Simulation summary

| Formula | Symmetry | Method | Remark | Result |
|---|---|---|---|---|
| ZrTiZn intermetallic | P4/nmm | r²SCAN | metallic, and in good metals electrons carry most of the heat | electronic contribution to the thermal conductivity at 300 K (Wiedemann–Franz law) 9.6 W m-1 K-1; ratio of bulk to shear moduli (K/G) 2.46; longitudinal wave velocity 5.06 km/s; v_t 2.60 km/s; Debye sound velocity v_D 2.91 km/s; Debye temperature 330 K; κ_L,min 0.83 W m-1 K-1 |
| EuAcAl3O7 | P21 | r²SCAN | - | EFG V_zz (Eu) -15.5 ×10²¹ V/m²; EFG asymmetry parameter η at the Eu site 0.59; unsigned quadrupole coupling constant (QCC) of Eu 338 MHz; highest nuclear quadrupole resonance frequency of europium 95.7 MHz; EFG V_zz (Ac) -35.8 ×10²¹ V/m²; EFG asymmetry parameter η at the Ac site 0.18 |